Calculated properties

SrInO6I (#149), keeping the RaInO6I lattice
functional: B3LYP
computed minimum direct energy gap: 3.831 eV

ScW2Si2 (P4/mbm)
functional: r²SCAN+SOC
volume per atom: 15.3 Å³/atom

Cs2GeP2 (Ibam)
functional: r²SCAN+SOC
ΔHf: -0.52 eV/atom

W3N (#182)
functional: MACE-MPA-0 (machine-learned potential)
volume per atom: 13.6 Å³/atom

AgCuIn2Se4 (I-4), +3% shear strain between [001] and [100]
functional: DFT-r2SCAN
nearest-neighbor distance averaged over all atoms: 2.500 Å
smallest first-neighbour distance of silver: 2.635 Å
maximum distance from Ag to its first-shell neighbors: 2.651 Å

BaSrIn (#216)
functional: DFT-PBEsol
bulk modulus B: 19 GPa

Na2MoOF5 (#107)
functional: DFT-HSE06
volume per atom: 17.5 Å³/atom

SrInN (#129)
functional: DFT-PBEsol
volume per atom: 20.3 Å³/atom

Cs2TeBr4I2 (#139)
functional: DFT-r2SCAN
volume per atom: 41.0 Å³/atom

Pt2CuGa (#47)
functional: r²SCAN+SOC
near-Fermi-level density of states (DOS, window half-width ≈ 0.2 eV): 0.249 states/eV per atom
⟨vF⟩: 8.563 10⁵ m/s

2H-ScCuO2, -3% [1-100] uniaxial strain, lateral dimensions fixed
functional: DFT (LDA)
computed band gap: 2.18 eV
lab value: unstrained ScCuO2 (phase not stated): band gap = 3.5 eV

Al5N2AsSb2 (#160)
functional: DFT-PBEsol
volume per atom: 17.9 Å³/atom

ZrMo2CN2 (#44)
functional: PBEsol+DMFT
computed band gap: 0.00 eV

CaZrNb2B8 (Immm)
functional: PET-OMat-S (machine-learned potential)
ΔHf: -0.66 eV/atom

Ag2InSnSb2 (#160), -2.25% [0001] uniaxial strain, lateral dimensions fixed
functional: PET-OMat-S (machine-learned potential)
wavenumber of the lowest-lying optical phonon at the Brillouin zone centre (negative if imaginary): 27.25 cm^-1

InGa5AlSb7 (#160)
functional: HSE12s
computed minimum direct energy gap: 0.670 eV

V3S2 (#139)
functional: optB88-vdW
near-Fermi-level density of states (DOS, window half-width ≈ 0.2 eV): 0.670 states/eV per atom

BaMgIn3 (#119), (001)-plane biaxial strain: +1%
functional: LDA (VWN)
computed band gap: 0.00 eV

Cd3Ga3As3SeS2 (#8), keeping the Cd3Ga3Sb3SeS2 lattice
functional: DFT-r2SCAN
computed minimum direct energy gap: 0.184 eV

Zn3MoO6 (R3), +2% biaxial strain in the (0001) plane, other dimensions held
functional: DFT-r2SCAN
wavenumber of the lowest-lying optical phonon at the Brillouin zone centre (negative if imaginary): 60.46 cm^-1
one-third of the trace of the high-frequency dielectric tensor: 5.084
n_avg (long-wavelength limit, mean over directions): 2.255
refractive index difference ne − no: -0.176

Mg2Zn2SeTe3 (#115), [100], [001] shear strain component = +1.5%
functional: DFT-HSE06
computed band gap: 2.51 eV

AuNiTe2 (R-3m), on the lattice of AgNiTe2
functional: DFT-PBEsol
electrical resistivity at 300 K: 21.7 μΩ·cm

Mn2CuSi (#123)
functional: PET-OMat-S (machine-learned potential)
bulk modulus B: 144 GPa

Pd2NiGa (#123)
functional: DFT-PBEsol
speed of sound (longitudinal, polycrystalline): 5.040 km/s
shear sound speed (polycrystalline): 2.387 km/s
θD^el: 337.5 K